First-principles data

At the rVV10 level, a Cd dopant on a Ti site (Cd_Ti) in 1T-titanium disulfide (1-in-9 replacement) shows a D(E) averaged from about 0.4 eV below to about 0.4 eV above EF of 0.309 states/eV per atom.